Simulation summary

hybrid DFT (HSE06) predicts that Cr_i in yttrium aluminum nitride YAl3N4 [Cm, no. 8] (ordered alloy) (remark: this charge state isn't settled) has a distance from the Cr atom to its nearest neighbour, N (charge +5) of 1.72 Å, a distance from the Cr atom to its nearest neighbour, N (charge +4) of 1.83 Å, a distance from the Cr atom to its nearest neighbour, N (charge +3) of 1.95 Å, a distance from the Cr atom to its nearest neighbour, N (charge +2) of 1.98 Å, a distance from the Cr atom to its nearest neighbour, N (charge 0) of 1.89 Å and a distance from the Cr atom to its nearest neighbour, N (charge -1) of 1.90 Å.
CCSD(T)//ωB97X-D3(BJ) predicts that the gas-phase dissociative electron attachment e⁻ + CF3NO → CF2NO⁻ + F (parent molecule: trifluoronitrosomethane) (remark: not checked against measurements) has a thermochemical threshold energy at 0 K of 2.28 eV.
DFT (r2SCAN) gives interstitial F at the tetragonal MoSi2(110)/N-terminated TiN(111) interface (energetically preferred site, 0.71 nm² of interface per solute atom, 4:9 surface cells matched at 0.1°, mismatch strain of 0.9% and 0.6% taken up by TiN) (remark: an idealized interface, with no sites tried inside the TiN) a shortest F-Si distance from the solute of 1.66 Å, a Bader charge of the F solute of -0.91 e and a Voronoi volume of the F solute of 14.0 Å³.
HSE06 on r2SCAN geometries predicts that an O atom (bonded to 3 Ga; 2.88 Å from the defect) at an O vacancy (charge 0; the missing O was bonded to 1 In and 2 Ga; nearest metals Ga at 1.7 Å, Ga at 1.7 Å, In at 2.5 Å, In at 2.9 Å and Ga at 3.2 Å) in amorphous indium gallium oxide with an atomic In:Ga ratio of 1:1 (remark: such values missed their lab check; a learned potential made the glass) has a quadrupole coupling C_Q of ¹⁷O of 4.81 MHz.
ωB97M-V//ωB97X-D3(BJ) predicts that the gas-phase dissociative electron attachment e⁻ + Ta(SiMe3)Cl4 → Ta(SiMe3)Cl3 + Cl⁻ (remark: not checked against measurements) has a thermochemical threshold energy at 0 K of 0.27 eV.
r2SCAN+rVV10 gives the reaction Si-N + H2O → Si-OH + H-N of one molecule with one Si-N bond in a-SiN:H with 20 at.% H (Si44N62H26 model) (at one 1.74 Å bond picked for a low transition state, with the attacked Si bonded to 4 N, and the leaving N to 1 H and 2 Si at angles of 115° and 124° to the bond, with the molecule beside it, before it reacts) (remark: the glass is a bond-switching model) a Bader charge of the attacked Si of 3.12 e, a Bader charge of the leaving N of -1.96 e, a Bader charge of the molecule's O of -1.38 e and a Bader charge of the transferred H of 0.67 e.
ωB97M-V/C-PCM//B3LYP-D4 predicts that the aqueous cleavage of the Si-O bond of Si(OH)2F-OSi(OH)3 (a cluster model of SiO2) by acid hydrolysis with H3O⁺ (3 further explicit waters, etchant at 1 mol/L, associative path) (remark: this method missed its lab check; in ωB97M-V/SMD it lies below a neighboring minimum, so is no barrier from that side; probably too high, as the hydronium must stay beside the bond) has a Gibbs energy of the second transition state relative to the separated reactants (H transfer, 25 °C) of 70.8 kJ/mol, a Gibbs energy of the third transition state relative to the separated reactants (H transfer, 25 °C) of 83.5 kJ/mol and a Gibbs energy of the fourth transition state relative to the separated reactants (Si-O breaks, 25 °C) of 75.0 kJ/mol.
DFT (PBEsol) predicts that sigma-5 (310)[001] symmetric tilt grain boundary in fcc Cu with Al impurity (A = 0.81 nm² per solute) (remark: only its sign in r2SCAN was checked against measurements) has a Rice-Wang change in the work of separation per solute atom (negative if embrittling) (solute at its most stable site on either fracture surface) of 0.15 eV.